Calculated properties

Zr<sub>2</sub>BS (R-3m); DFT (r2SCAN); interband ε2 (0.5 eV) 0.14; interband ε2 (0.75 eV) 3.0; interband ε2 (1 eV) 3.9; interband ε2 (1.25 eV) 4.1; interband ε2 (1.5 eV) 5.9; interband ε2 (2 eV) 12
HfFe<sub>4</sub>Cu (F-43m); DFT (r2SCAN); interband ε2 (0.5 eV) 64; interband ε2 (0.75 eV) 85; interband ε2 (1 eV) 50; interband ε2 (1.25 eV) 39; interband ε2 (1.5 eV) 34; interband ε2 (2 eV) 21
K<sub>2</sub>URuO<sub>6</sub> (Fm-3m); DFT (r2SCAN); interband ε2 (3 eV) 3.2; interband ε2 (5 eV) 2.8
Mo<sub>2</sub>Ir<sub>5</sub>Pd (Amm2); DFT (r2SCAN); interband ε2 (0.5 eV) 133; interband ε2 (0.75 eV) 72; interband ε2 (1 eV) 51; interband ε2 (1.25 eV) 42; interband ε2 (1.5 eV) 43; interband ε2 (2 eV) 43
La<sub>3</sub>Pd<sub>7</sub>Ga<sub>2</sub> (I4/mmm); DFT (r2SCAN); interband ε2 (3 eV) 15; interband ε2 (5 eV) 7.5
Au<sub>5</sub>In<sub>2</sub>Al (Cm); DFT (r2SCAN); interband ε2 (0.5 eV) 133; interband ε2 (0.75 eV) 84; interband ε2 (1 eV) 57; interband ε2 (1.25 eV) 40; interband ε2 (1.5 eV) 29; interband ε2 (2 eV) 20
ZrRu2IrB (P4/mmm); DFT (r2SCAN); interband ε2 (0.5 eV) 20; interband ε2 (0.75 eV) 20; interband ε2 (1 eV) 20; interband ε2 (1.25 eV) 13; interband ε2 (1.5 eV) 10; interband ε2 (2 eV) 15
EuMgGa<sub>3</sub> (I-4m2); DFT (r2SCAN); interband ε2 (0.5 eV) 42; interband ε2 (0.75 eV) 45; interband ε2 (1 eV) 31; interband ε2 (1.25 eV) 27; interband ε2 (1.5 eV) 23; interband ε2 (2 eV) 23
MgNb<sub>3</sub>Ir<sub>4</sub> (P4/mmm); DFT (r2SCAN); interband ε2 (3 eV) 22; interband ε2 (5 eV) 14
La3Ag2In9 (Immm); DFT (r2SCAN); interband ε2 (3 eV) 16; interband ε2 (5 eV) 6.0
Ni8Al (I4/mmm); DFT (r2SCAN); interband ε2 (3 eV) 11; interband ε2 (5 eV) 5.2
Sc3Pd4In (R-3m); DFT (r2SCAN); interband ε2 (0.5 eV) 127; interband ε2 (0.75 eV) 51; interband ε2 (1 eV) 24; interband ε2 (1.25 eV) 12; interband ε2 (1.5 eV) 8.9; interband ε2 (2 eV) 6.4
V<sub>4</sub>SiC<sub>3</sub> (P6<sub>3</sub>/mmc); DFT (r2SCAN); interband ε2 (3 eV) 16; interband ε2 (5 eV) 13
Zr<sub>5</sub>Ru<sub>4</sub>Al (P4/mmm); DFT (r2SCAN); interband ε2 (0.5 eV) 93; interband ε2 (0.75 eV) 59; interband ε2 (1 eV) 41; interband ε2 (1.25 eV) 30; interband ε2 (1.5 eV) 30; interband ε2 (2 eV) 26
TlSn<sub>2</sub>Br<sub>6</sub> (C2/m); r2SCAN+rVV10; interband ε2 (3 eV) 0.68; interband ε2 (5 eV) 3.9
La<sub>2</sub>Ir<sub>5</sub>Ge<sub>3</sub> (Ibam); DFT (r2SCAN); interband ε2 (3 eV) 14; interband ε2 (5 eV) 9.3
Ba<sub>3</sub>Si<sub>2</sub>N<sub>4</sub> (Imma); DFT (r2SCAN); interband ε2 (0.5 eV) 10; interband ε2 (0.75 eV) 9.3; interband ε2 (1 eV) 6.7; interband ε2 (1.25 eV) 3.8; interband ε2 (1.5 eV) 2.6; interband ε2 (2 eV) 1.4
PtAu2Ga6 (Immm); DFT (r2SCAN); interband ε2 (0.5 eV) 53; interband ε2 (0.75 eV) 38; interband ε2 (1 eV) 27; interband ε2 (1.25 eV) 20; interband ε2 (1.5 eV) 14; interband ε2 (2 eV) 11
Ca<sub>3</sub>PdPt<sub>8</sub> (R-3m); DFT (r2SCAN); interband ε2 (0.5 eV) 80; interband ε2 (0.75 eV) 48; interband ε2 (1 eV) 47; interband ε2 (1.25 eV) 36; interband ε2 (1.5 eV) 37; interband ε2 (2 eV) 21
Sc<sub>4</sub>AgAl<sub>3</sub> (I4/mmm); DFT (r2SCAN); interband ε2 (0.5 eV) 18; interband ε2 (0.75 eV) 12; interband ε2 (1 eV) 17; interband ε2 (1.25 eV) 26; interband ε2 (1.5 eV) 33; interband ε2 (2 eV) 21
ScTiGa<sub>2</sub> (P4/mmm); DFT (r2SCAN); interband ε2 (3 eV) 16; interband ε2 (5 eV) 12
Ta2Nb3W3 (Immm); DFT (r2SCAN); interband ε2 (0.5 eV) 95; interband ε2 (0.75 eV) 38; interband ε2 (1 eV) 20; interband ε2 (1.25 eV) 21; interband ε2 (1.5 eV) 21; interband ε2 (2 eV) 22
SrNiIn<sub>6</sub> (P4/mmm); DFT (r2SCAN); interband ε2 (0.5 eV) 66; interband ε2 (0.75 eV) 37; interband ε2 (1 eV) 26; interband ε2 (1.25 eV) 23; interband ε2 (1.5 eV) 23; interband ε2 (2 eV) 28
MoFeP<sub>2</sub> (P6<sub>3</sub>/mmc); DFT (r2SCAN); interband ε2 (3 eV) 17; interband ε2 (5 eV) 13
Ta<sub>4</sub>RhSi (P4/mcc); DFT (r2SCAN); interband ε2 (3 eV) 19; interband ε2 (5 eV) 13
Y<sub>2</sub>Pd<sub>4</sub>In<sub>3</sub> (Cmce); DFT (r2SCAN); interband ε2 (0.5 eV) 86; interband ε2 (0.75 eV) 54; interband ε2 (1 eV) 32; interband ε2 (1.25 eV) 27; interband ε2 (1.5 eV) 19; interband ε2 (2 eV) 13
BaPt2GeSb (P21/m); DFT (r2SCAN); interband ε2 (0.5 eV) 49; interband ε2 (0.75 eV) 39; interband ε2 (1 eV) 32; interband ε2 (1.25 eV) 21; interband ε2 (1.5 eV) 20; interband ε2 (2 eV) 11
CaAg4In2 (R-3m); DFT (r2SCAN); interband ε2 (3 eV) 6.3; interband ε2 (5 eV) 4.3
La<sub>2</sub>Ru<sub>3</sub>IrGe<sub>4</sub> (P-4m2); DFT (r2SCAN); interband ε2 (0.5 eV) 28; interband ε2 (0.75 eV) 27; interband ε2 (1 eV) 19; interband ε2 (1.25 eV) 14; interband ε2 (1.5 eV) 14; interband ε2 (2 eV) 15
Mg16GaAl12 (I-43m); DFT (r2SCAN); interband ε2 (0.5 eV) 161; interband ε2 (0.75 eV) 97; interband ε2 (1 eV) 104; interband ε2 (1.25 eV) 87; interband ε2 (1.5 eV) 57; interband ε2 (2 eV) 25
Rh<sub>4</sub>IrGa<sub>5</sub> (P4/mmm); DFT (r2SCAN); interband ε2 (0.5 eV) 17; interband ε2 (0.75 eV) 18; interband ε2 (1 eV) 22; interband ε2 (1.25 eV) 21; interband ε2 (1.5 eV) 17; interband ε2 (2 eV) 15
Ag<sub>5</sub>In<sub>3</sub> (Cmmm); DFT (r2SCAN); interband ε2 (0.5 eV) 104; interband ε2 (0.75 eV) 69; interband ε2 (1 eV) 40; interband ε2 (1.25 eV) 28; interband ε2 (1.5 eV) 19; interband ε2 (2 eV) 13